Simulation summary

[ωB97M(2) with measured sublimation enthalpies] reaction Mo((CH3)3CN)2Cl2(g) + 1/2 Si2H6(g) → Mo(s) + 2 CH3C(CH2)CH3(g) + SiCl2(g) + 5/2 H2(g) + N2(g) (remark: the same calculation in ωB97M-V missed its lab check): ΔH_298K for the reaction = 1.64 eV
[r²SCAN+rVV10//rev-vdW-DF2] reaction Cu(hfac)2* + H* → Cu(hfac)* + Hhfac* on Al-terminated θ-CuAl2(001) precovered with 10.9 H per nm², 1.83 nm² cell, Hhfac: hexafluoroacetylacetone (enol), hfac: hexafluoroacetylacetonate (remark: the same calculation in rev-vdW-DF2 missed its lab check on clean surfaces' barriers; the surface itself rearranges; the layer rearranges into a higher form than its reference, and a lower one may exist; it may split as it lands; only an estimate, as no saddle converged): activation energy relative to the separately adsorbed reactants = 0.61 eV
[LAK with a full core hole on r²SCAN geometries] amorphous In-Ga-Zn-O (In:Ga:Zn = 1:4:1), O atom (neighbours Ga at 1.88 Å (which has 3 O), Zn at 1.92 Å (4 O), In at 2.09 Å (5 O); 2.92 Å from the defect) at an O vacancy (charge 0; the missing O was bonded to 3 Ga and 1 Zn; nearest metals Ga at 1.4 Å, Ga at 1.8 Å, Ga at 2.4 Å, Zn at 2.5 Å and Ga at 3.7 Å), 1 eV broadening applied, energy calibrant: measured ZnO peak (remark: not checked against measurements; a learned potential made the glass): cross section at the 1st of 4 maxima in the O K-edge NEXAFS spectrum = 0.93 Mb, maximum cross-section σ_max of O K-edge absorption peak 2 of 4 = 0.73 Mb, O K-edge XANES peak cross-section (peak 3 of 4) = 0.53 Mb, oxygen K-edge X-ray absorption cross section at peak 4 of 4 = 0.44 Mb
[r²SCAN+rVV10//rev-vdW-DF2] Al(iPr-amd)(CH₃) adsorbed on Al-terminated NiAl(100), iPr-amd: N,N'-diisopropylacetamidinate (remark: the same calculation in rev-vdW-DF2 missed its lab check): formation energy taking Al(s), CH₄(g), NH₃(g) and H₂(g) as the reference states = 4.62 eV
[ωB97M-V/SMD//B3LYP-D4] Si–Si oxidation by HO₂⁻(aq) in silicon modeled as the SiF₃-SiH(SiH₃)₂ cluster, microsolvated by 3 additional H2O, etchant at 1 M, multistep oxidative route, not the lowest identified (remark: this method missed its lab check; rough, as a constrained structure stands in for a saddle): ΔG‡ at 25 °C (maximum rise in G from the reactants or any prior minimum) = 44.6 kJ/mol
[HSE06] wurtzite BeO (No. 186), Ar interstitial: r_min(Ar–Be), charge state q = 0 = 1.81 Å, r_min(Ar–Be), charge state q = -2 = 1.99 Å, r_min(Ar–Be), charge state q = -4 = 1.85 Å
[CCSD(T)//ωB97X-D3(BJ)] gas-phase ligand exchange Al(CH3)2Cl + Si(CH3)3(N(CH3)2) → Al(N(CH3)2)(CH3)Cl + Si(CH3)4 (remark: not checked against measurements): H(products) − H(reactants) at 298 K = -38.2 kJ/mol
[DD-PBE0 on HSE06 geometries] 4H-SiC, Mg-for-Si substitution next to a B-for-Si substitution, 4H polytype, charge -1, spin 1, on the quasi-cubic site of Si and the quasi-cubic site of Si, about C1 symmetry, nucleus: Mg with 4 C at 2.08 to 2.16 Å, part of the defect, 2.16 Å from the atom with the most spin (remark: the ground state is unsure): ²⁵Mg nuclear quadrupole coupling constant = -12.2 MHz, integrated spin magnetization in the atom's Voronoi volume = 0.108 electrons
[HSE06] regular Si atom (as a self-trapping site) near the interface of HfO2/SiO2 on Si0.75Ge0.25(001) strained to Si, 2.4 Å into amorphous SiO₂ from interface 1, the upper Si₀.₇₅Ge₀.₂₅(001) face against SiO₂, site bonded to 4 O (remark: one site in one model; shallow levels aren't counted): stable charge state for EF from EV to EC in Si₀.₇₅Ge₀.₂₅ = 0.00 e
[r²SCAN ΔSCF on r²SCAN+rVV10 geometries] clean Co(0001), surface Co atom (bonded to 9 Co, and to Sn of the adsorbate; level with the adsorbate-free surface's top heavy atom; one of 2 alike) beside reacted SnCl4 (split into Sn (on Co) and 4 × Cl (on Co)), at a coverage of 1.19/nm² (remark: its lab check passed, but had no case like this; its calibration, in a metal, may not carry over; other products may be lower; about the mean of a spin-split line): Co 2p3/2 core-level binding energy relative to EF (calibrated against one experimental peak) = 778.36 eV
[HSE06] hexagonal La₂O₃, H interstitial next to a vacancy on the O sublattice, charge -3, spin 1, on the O site with 4 La at a mean 2.39 Å, about C3v symmetry, nucleus: La with 7 O at 2.34 to 2.76 Å, 4.02 Å from the atom with the most spin, mean of 6 alike (remark: hardly checked against measurements for such a metal; not fully relaxed; the orbital term is left out, and may be large; the isotropic part lacks core polarization): smallest-magnitude principal value of the HFC tensor A(¹³⁹La) = 2.67 MHz, intermediate-magnitude principal value of the ¹³⁹La hyperfine tensor = 2.88 MHz, largest-magnitude principal value of the ¹³⁹La hyperfine tensor = 3.15 MHz
[optB86b-vdW] a bilayer of GaSe-type Ga2SSe (S-Ga-Ga-Se from the bottom) in AbbA AccA stacking, sites lettered from the bottom, anions in capitals (remark: not checked against measurements): change in electrostatic potential from the bottom vacuum to the top vacuum = 531.8 mV
[DD-r²SCAN] diamond cubic Si (Fd-3m), Au on Si's site next to interstitial O, net spin 0 μB at charge +1 and 1 μB at charge 0 (remark: such barriers missed their lab check, and real ones can be far lower): non-radiative electron-capture barrier by Marcus theory, starting from charge state +1 = 1.82 eV, classical hole trapping barrier from configuration-coordinate potential energy curves, defect charge 0 before capture = 0.12 eV, Marcus barrier for hole capture in charge state 0 = 0.08 eV
[harmonic transition-state theory on rev-vdW-DF2] the reaction SiH2I2* → SiHI2* + H* on Ni/Si-terminated NiSi(111) precovered with 5.2 I per nm², 1.16 nm² cell (remark: this method missed its lab check on clean surfaces' barriers; it may split as it lands; the layer rearranges into a higher form than its reference, and a lower one may exist): log10(kf/s⁻¹) at 200 °C = 5.2, log10(kf/s⁻¹) at 300 °C = 6.4, log10(kf/s⁻¹) at 400 °C = 7.2
[HSE06 on r²SCAN geometries] amorphous In-Ga-Zn oxide (In:Ga:Zn = 3:2:1), O atom (of a hydroxyl; neighbours Ga at 1.93 Å (which has 5 O), In at 2.23 Å (6 O); H at 0.987 Å; 0.99 Å from the defect) at interstitial H (charge +1; as a hydroxyl; nearest metals Ga at 2.4 Å, In at 2.6 Å, Ga at 2.7 Å, Ga at 3.1 Å and Ga at 3.2 Å) (remark: such values missed their lab check; a learned potential made the glass; includes a lasting rearrangement of the glass): ¹⁷O quadrupole coupling C_Q (eQV_zz/h) = 6.32 MHz, asymmetry parameter η of the electric field gradient tensor = 0.56
[r²SCAN] amorphous Ga2O3, O atom (bonded to 3 Ga at 1.84 to 2.04 Å), defect-free, quenched sample 5 (remark: such values missed their lab check; a learned potential made the glass): ¹⁷O quadrupole coupling C_Q (eQV_zz/h) = 5.64 MHz, asymmetry parameter η of the electric field gradient tensor = 0.32